Formula, Space group, Case, Theory, Result
BaBi2B2O7, R32, -, PBEsol+D3(BJ), mean electron mass 0.54 electron masses
WNbS₃Se, P3m1, "neutral vacant Se site (Va_{Se}) (site 1 of 2), 48-atom cell", r²SCAN+rVV10, mean outward shift of the defect site's first shell of neighbours -0.051 Å; largest shift of a host atom 0.066 Å
In₉Ir₂Sr, P6/mmm, "neutral vacant In site (Va_{In}) (10-fold site), 36-atom cell, from the pure elements", DFT (r2SCAN), defect formation energy 0.9 eV
KCuS, Pnma, -, HISS, calculated band gap 3.5 eV